Computed values

PBE gives C5Si3Ti2 in P3m1 (+0.5% uniaxial strain parallel to [0001]) (remark: doubtful) a mh* (harmonic average over directions) of 0.874 m₀.